DFT results

* monoclinic Ba6PtS5 (space group No. 12): PBEsol heat of formation -1.88 eV/atom
* hexagonal LaScNi4 (space group No. 191): PET-OMat-S (machine-learned potential) heat of formation -0.33 eV/atom
* orthorhombic Pd3Au3Cu2 (space group No. 71): HSE06 (remark: doubtful: it includes the strain energy of another functional's geometry) heat of formation -0.19 eV/atom
* tetragonal MgY2Ga2 (space group No. 127): vdW-DF3-opt2 (remark: doubtful: it includes the strain energy of another functional's geometry) heat of formation -0.59 eV/atom
* orthorhombic CaNi3PdGa6 (space group No. 38): HSE06 heat of formation -0.50 eV/atom
* orthorhombic TiRuIr2O8 (space group No. 44): LDA (remark: doubtful: it includes the strain energy of another functional's geometry) heat of formation -1.74 eV/atom
* rhombohedral Ir3RuO8 (space group No. 148): PBEsol heat of formation -0.88 eV/atom
* tetragonal TaRu2 (space group No. 141): r²SCAN+SOC (remark: doubtful: it includes the strain energy of another functional's geometry) heat of formation -0.27 eV/atom
* CaPt3P (space group I4mm): r²SCAN+SOC heat of formation -0.91 eV/atom
* monoclinic ordered Sr1.5Ca1.5Sn5 (space group No. 5): HSE06 heat of formation -0.52 eV/atom
* monoclinic La5YSb6 (space group No. 12): PBEsol heat of formation -1.24 eV/atom
* monoclinic HgTl2SnI4 (space group No. 12): HSE06 heat of formation -0.62 eV/atom
* orthorhombic WSeTe (space group No. 59), 2D sheet, number of layers: 1: r²SCAN (remark: doubtful: it includes the strain energy of another functional's geometry) heat of formation -0.32 eV/atom
* cubic Co7Ni (space group No. 225): SevenNet-l3i5 (machine-learned potential) heat of formation -0.01 eV/atom
* TaMo (space group C2/m): HSE06 (remark: doubtful: it includes the strain energy of another functional's geometry) heat of formation -0.19 eV/atom
* orthorhombic In2Ga2PSb3 (space group No. 38): MACE-MPA-0 (machine-learned potential) heat of formation -0.14 eV/atom
* monoclinic Cu4Mg2SiGeSe3S5 (space group No. 8): r²SCAN heat of formation -0.72 eV/atom
* monoclinic LaY4GaSe4 (space group No. 8): PBEsol heat of formation -1.67 eV/atom
* Mg2Hg4S2Te3Se (space group P1): HSE06 heat of formation -0.58 eV/atom
* HfAu5 (space group C2/m): PET-OMAD-S (machine-learned potential) heat of formation -0.32 eV/atom
* monoclinic VCr5W2 (space group No. 5): PBEsol (remark: doubtful: it relaxed to a cell whose proportions differ from the given one's by over 8%) heat of formation 0.02 eV/atom
* orthorhombic La4As2TeS (space group No. 74): PBEsol heat of formation -1.74 eV/atom
* tetragonal HfTi5Zr2O2 (space group No. 139): HSE06 (remark: doubtful: it includes the strain energy of another functional's geometry) heat of formation -1.06 eV/atom
* cubic CrMnCoSi (space group No. 216): MACE-MPA-0 (machine-learned potential) heat of formation -0.35 eV/atom
* trigonal ScTlGeBr6 (space group No. 149): HSE06 heat of formation -1.33 eV/atom
* Ca3RhCu (space group Pmmn): rVV10 (remark: doubtful: it includes the strain energy of another functional's geometry) heat of formation -0.29 eV/atom
* Ga7Al3 (space group C2/m): PBEsol heat of formation 0.02 eV/atom
* trigonal Li2HfBr6 (space group No. 162): LDA (remark: doubtful: it includes the strain energy of another functional's geometry) heat of formation -1.79 eV/atom
* monoclinic ZrSn3Te8 (space group No. 10): MACE-MPA-0 (machine-learned potential) (remark: doubtful: it includes the strain energy of another functional's geometry) heat of formation -0.31 eV/atom
* Mg2NiAg (space group P4/mmm): LDA (remark: doubtful: it includes the strain energy of another functional's geometry) heat of formation -0.19 eV/atom
* Ti5Ge (space group Cmmm): TM (remark: doubtful: it includes the strain energy of another functional's geometry) heat of formation -0.31 eV/atom
* tetragonal Ir4RhAl5 (space group No. 123): PET-OMat-S (machine-learned potential) heat of formation -0.98 eV/atom